## GB diffusion of Al in bcc Mo (along the Σ5(310)[001] STGB)
DFT-PBEsol results
remark: the same calculation in r2SCAN missed its lab check
energy barrier for Al interstitial or interstitialcy migration along [001]: 0.96 eV
energy barrier for Al interstitial or interstitialcy migration along [1-30]: 0.96 eV